First-principles data

We ran GGA-PBEsol on In2PSb (P3m1) and found that its lattice constant a is 4.355 Å, its lattice constant c is 7.199 Å, its density is 5.369 g/cm³, its mean distance to the nearest neighbour is 2.615 Å and its shortest distance between two atoms is 2.548 Å. We ran GGA-PBEsol on Hf4Nb2C3N3 (Pm) and found that its lattice constant a is 5.539 Å, its lattice constant b is 3.189 Å and its lattice constant c is 7.761 Å. We ran GGA-PBEsol on CdMnSSe (R3m) (remark: not the ground state) and found that its lattice constant a is 3.790 Å, its lattice constant c is 18.71 Å, its density is 5.956 g/cm³, its mean distance to the nearest neighbour is 2.637 Å and its shortest distance between two atoms is 2.574 Å. When TiMoN$_{2}$ (P$\bar{6}$m2, No. 187) is calculated with GGA-PBE, the lattice constant a is 2.866 Å, the lattice constant c is 5.578 Å, the density is 7.191 g/cm³, the mean distance to the nearest neighbour is 2.154 Å and the shortest distance between two atoms is 2.144 Å.